{"compound": "Fe₆Ge₂B", "space_group": "P-62m", "method": "PBEsol", "transport e-ph coupling strength of minority-spin electrons": 0.46}
{"compound": "Fe5Ge", "space_group": "P-3m1", "method": "PBEsol", "transport e-ph coupling strength of minority-spin electrons": 0.43}